Calculated properties

Compound & Space group & Method & Result \\
\hline
C$_{5}$H$_{8}$N$_{2}$O$_{3}$ & P2$_{1}$, No. 4 & r²SCAN+rVV10 shifted to the HSE06 gap & direct optical absorption onset E$_{onset}$ at 1 μm⁻¹ 6.14 eV; computed absorption edge offset above E$_{g}$ 0.14 eV; direct optical absorption onset E$_{onset}$ at 10 μm⁻¹ 6.26 eV; α$_{dir}$(589 nm) 0.00 per μm; ideal PCE at 0.5 μm absorber thickness (direct transitions only) 0.0 % \\
RuI$_{2}$Cl & Amm2, No. 38 & r²SCAN+rVV10 & unscreened plasma frequency 0.26 eV; rms band velocity at the Fermi level 1.12 ×10⁵ m/s; ρλ 976 ×10⁻¹⁶ Ω m²; ω$_{p}$,min 0.25 eV; maximum plasma frequency 0.29 eV; figure of merit ρλ along the optimal transport axis 833 ×10⁻¹⁶ Ω m² \\
Ta2W5Mo5 & C2/m & DFT-r2SCAN & interband contribution to ε$_{2}$ at 0.5 eV 47; interband contribution to ε$_{2}$ at 0.75 eV 29; interband contribution to ε$_{2}$ at 1 eV 33; interband contribution to ε$_{2}$ at 1.25 eV 32; interband contribution to ε$_{2}$ at 1.5 eV 30; interband contribution to ε$_{2}$ at 2 eV 26 \\
Bi$_{2}$TlSr$_{3}$ & Immm, No. 71 & r²SCAN+rVV10 & volume per atom 35.9 Å^3/atom \\
MgSO4·5H2O & P-1 & r²SCAN+rVV10 & elastic stiffness C45 -2.8 GPa; elastic stiffness C46 -3.9 GPa; elastic stiffness C56 -0.9 GPa \\
K2NiF4-type MgRb$_{2}$F$_{4}$ & - & DFT-r2SCAN & electron effective mass in the ab plane 0.51 mₑ; electron effective mass along c 0.55 mₑ \\
Ba2La4Ti5O18 & R3m & DFT-r2SCAN & r²SCAN bandgap excluding SOC 2.89 eV \\
Co$_{2}$OF$_{3}$ & C2/m, No. 12 & r²SCAN+U & mean atoms-in-molecules (AIM) basin volume for Co 8.4 Å3; mean atoms-in-molecules (AIM) basin volume for O 12.9 Å3; mean atoms-in-molecules (AIM) basin volume for F 12.0 Å3 \\
IrZnSr$_{2}$O$_{6}$ & I4/m, No. 87 & DFT-r2SCAN & elastic stiffness C16 7.9 GPa \\
In$_{5}$Ag$_{4}$Ba$_{2}$ & Fmmm, No. 69 & DFT-r2SCAN & volume per atom 26.8 Å^3/atom \\
In$_{5}$Ir$_{2}$Ti$_{4}$ & P2/m, No. 10 & DFT-r2SCAN & enthalpy of formation -0.49 eV/atom \\
Ni2H & P-3m1 & r²SCAN with spin–orbit coupling & MAE density -0.53 MJ/m³; magnetocrystalline energy -0.038 meV per magnetic atom \\
C$_{22}$H$_{34}$Cu$_{2}$I$_{2}$O$_{4}$S$_{4}$ & C2/m, No. 12 & r²SCAN+rVV10 & enthalpy of formation -0.19 eV/atom \\
MgB12C2 & C2/c & DFT-r2SCAN & elastic stiffness C46 -9.6 GPa \\
V$_{2}$Cu$_{3}$Bi$_{4}$O$_{14}$ & P$\bar{1}$, No. 2 & DFT-r2SCAN & energy above hull (E$_{hull}$) 0.0 meV atom⁻¹; cohesive energy per atom 4.63 eV/atom; density 7.27 g/cm³; DFT+SOC formation energy -1.512 eV/atom \\
C28H16Cu2F8N2O10 & P-1 & r²SCAN+rVV10 & m$_{e}$* at 2° from b 6.9 mₑ \\
LaAu2Al3 & P6/mmm & DFT-r2SCAN & volume-specific absorption cross-section σ$_{abs}$/V of a small sphere in H₂O (400–700 nm) 16 μm²/μm³; volume-specific absorption cross-section σ$_{abs}$/V of a small sphere in H₂O (700–1350 nm) 5.2 μm²/μm³ \\
Co$_{3}$VHf$_{2}$ & R$\bar{3}$m, No. 166 & DFT-r2SCAN & net magnetization 0.00 μB per atom \\
PuCu$_{2}$Cs$_{2}$O$_{6}$ & C2/m, No. 12 & r²SCAN+U & abs(C$_{Q}$) for Cu 20.5 MHz; Cu NQR frequency ν$_{NQR}$ (highest line) 10.8 MHz \\
Bi$_{4}$Au$_{3}$Nd$_{3}$ & I$\bar{4}$3d, No. 220 & r²SCAN+rVV10 shifted to the HSE06 gap & α$_{dir}$(589 nm) 69 per μm; ideal PCE at 0.5 μm absorber thickness (direct transitions only) 20.5 % \\
KZrF$_{5}$·H$_{2}$O & P2$_{1}$/c, No. 14 & DFT-r2SCAN & valence-band separation E$_{v1}$ − E$_{v2}$ 0.00 eV \\
AlNi$_{6}$Ge & P4/mmm, No. 123 & DFT-r2SCAN & compression modulus 210 GPa \\
La8GeAs3Se4 & R-3m & r²SCAN+rVV10 & volume per atom 29.0 Å^3/atom \\
NbW6Mo5 & Immm & DFT-r2SCAN & unscreened plasma frequency 6.19 eV; rms band velocity at the Fermi level 7.45 ×10⁵ m/s; ρλ 10.4 ×10⁻¹⁶ Ω m²; ω$_{p}$,min 5.91 eV; maximum plasma frequency 6.44 eV; figure of merit ρλ along the optimal transport axis 9.84 ×10⁻¹⁶ Ω m² \\